Simulation summary

rhombohedral Ga$_3$O$_3$(PO$_4$) (R3m) was studied in r²SCANh, of the electrons alone, at long wavelengths, where its birefringence magnitude equals 0.013 and its refractive index n equals 1.761. monoclinic Cu$_2$CdSiTeS$_3$ (Cm) was studied in HSE06, where its net spin moment equals 0.00 μB per atom. Within HSE06, monoclinic Cu(NH$_3$)$_2$(C$_2$N$_3$)$_2$ (P2$_1$/c) is found to have a theoretical direct band gap of 4.03 eV. tetragonal CuBe$_2$GaSe$_4$ (I-4) was studied in r²SCAN with independent particles and HSE06's gap, where absorption reaches 1 per μm, where its photon energy at α = 1 × 10⁴ cm⁻¹ equals 2.54 eV. Within r2SCAN, orthorhombic HfTa$_3$Si$_2$ (Fmm2) is found to have a formation enthalpy of -0.64 eV/atom. BaSr2IrO5 (Immm) was studied in LDA, where its TD-DFT reflectivity R at λ = 58.4 nm equals 9.8 %, its TD-DFT reflectivity R at λ = 30.4 nm equals 1.87 %, its TDDFT absorption depth at 58.4 nm equals 6.8 nm and its TDDFT absorption depth at 30.4 nm equals 17.7 nm. HfGe2 (Cmcm) was studied in r2SCAN, where its net spin moment equals 0.00 μB per atom. Within r2SCAN, orthorhombic Ti$_4$ZnN$_2$ (Cmcm) is found to have a lowest principal value of ρ$_e$-ph at 300 K from the r2SCAN functional of 18.63 μΩ cm.